When trigonal hafnium cobalt palladium germanide (Hf₂CoPdGe₂) in No. 156 is calculated with HSE06, the volume is 16 Å3/atom.